Formula  Space group  Functional  Remark  Energy of mixing from K2MgZrS4 and K2MgZrSe4 in the P2/m structure [meV/atom]
K2MgZrSe3S  Pm  SCAN  doubtful: it includes the strain energy of another functional's geometry  1.648